Calculated properties

crystal & symmetry & method & formation energy per atom [eV atom⁻¹] \\
\hline
NiVGe₂Si₂ & F222, No. 22 & SevenNet-0 (machine-learned potential) & -0.07 \\